Computed values

defect chalcopyrite ZnGa2Se4 in I-4 by r2SCAN+D3(BJ) => formation energy -0.76 eV per atom
tetragonal La2LuSnN in P4/mmm by vdW-DF => formation energy -1.02 eV per atom